Simulation summary

Q: What does r²SCAN+U give for stoppaniite (Be3Fe2Si6O18)?
A: The average linear thermal expansion coefficient at 300 K from r2SCAN+U in the full quasi-harmonic approximation is -0.4 ×10⁻⁶ K⁻¹, the percentage of the positive CTE contribution offset by negative-Grüneisen modes at 300 K (r2SCAN+U) is 122 % and the strength of the thermoelastic relaxation at 300 K from r2SCAN with a Hubbard U correction is 0.04 parts per thousand.

Q: What does r²SCAN+U give for Zn5Be4Fe3Si6O24 in P1?
A: The average linear thermal expansion coefficient at 300 K from r2SCAN+U in the full quasi-harmonic approximation is 2.2 ×10⁻⁶ K⁻¹, the percentage of the positive CTE contribution offset by negative-Grüneisen modes at 300 K (r2SCAN+U) is 32 % and the strength of the thermoelastic relaxation at 300 K from r2SCAN with a Hubbard U correction is 0.73 parts per thousand.